crystal  symmetry  case  theory  remark  result
InGeS3  P-31m  -  DD-r2SCANH  -  computed smallest direct gap 2.534 eV
HfCoNiSi3  R3m, no. 160  -  SCAN  -  average DOS within approximately ±0.2 eV of the Fermi level 0.322 states/eV per atom
TaNbCN  Pmma, no. 51  -  GGA-PBEsol  -  formation energy per atom -0.94 eV/atom
TaRu5  Cmmm, no. 65  lattice parameters set to TaNi5 values  GGA-PBEsol  without LO-TO splitting  highest-frequency Γ mode without LO–TO splitting 346 cm⁻¹
Cu3Te2  R32, no. 155  lattice parameters set to Pd3Te2 values  DFT-LDA  -  average DOS within approximately ±0.2 eV of the Fermi level 0.759 states/eV per atom
TiTaInC  P-6m2  -  GGA-PBEsol  -  elastic stiffness coefficient c33 286.2 GPa; elastic stiffness coefficient c44 111.9 GPa; polycrystalline Poisson's ratio ν (Hill average) 0.236; vL (polycrystal) 5.594 km/s; isotropic aggregate VS 3.290 km/s; elastic-constant Debye temperature TD 441.5 K
GaAl2BP4  P3m1, no. 156  -  r2SCAN-L  -  formation energy per atom -0.41 eV/atom
Ba2AgAuO4  C2/m, no. 12  -  MS0  -  formation energy per atom -1.64 eV/atom
Zn5S3SeTe  Imm2, no. 44  -  mTASK  -  computed band-gap energy 2.67 eV
Pd2ZnAl  P4/mmm, no. 123  -  r²SCAN  -  V/N 14.1 Å^3/atom
ZnHgTe2  Pmn2_1, no. 31  under 1 GPa pressure  HISS  -  computed band-gap energy 1.32 eV
GaNbO4  C2/m  -  GGA-PBEsol  -  static k value 15.8